We ran r²SCAN+rVV10 on amorphous Hf-Zr-O (cation ratio Hf:Zr = 62:38) (remark: a learned potential made the glass) and found that its dens. is 7.87 g/cm3.

When amorphous Ge0.41Se0.27Te0.19Sn0.13 is calculated with r²SCAN+rVV10 (remark: a learned potential made the glass), the mass density ρ_m is 5.357 g/cm3, the modulus of elasticity in tension is 31.662 GPa, the mean number of nearest neighbours is 3.093, the average bond length is 2.650 Å and the E_form is -0.082 eV atom⁻¹.

When amorphous Fe0.81B0.11Co0.08 is calculated with r2SCAN (remark: a learned potential made the glass), the dens. is 7.56 g/cm3.

When amorphous Si72Mg28 oxide is calculated with a learned potential, the ρ_mass is 2.374 g/cm3, the atomic density is 71.279 atoms/nm³ and the mean coordination of the cations is 4.155.

We ran a learned potential on amorphous Al57Si35Ti8 oxide and found that its ρ_mass is 2.636 g/cm3, its atomic density is 76.319 atoms/nm³ and its mean coordination of the cations is 4.287.

We ran r²SCAN+rVV10 on an amorphous solid of 48.0% SiO2, 52.0% PbO by moles (remark: a learned potential made the glass) and found that its dens. is 5.92 g/cm3.

We ran r²SCAN+rVV10 on amorphous Te0.89Se0.06Ge0.05 (remark: a learned potential made the glass) and found that its dens. is 5.61 g/cm3.

We ran r²SCAN+rVV10 on amorphous Al0.5Hf0.5Ox (remark: a learned potential made the glass) and found that its mass density ρ_m is 6.900 g/cm3, its modulus of elasticity in tension is 166.585 GPa, its average cation coordination is 5.546, its average bond length is 1.978 Å and its E_form is -3.499 eV atom⁻¹.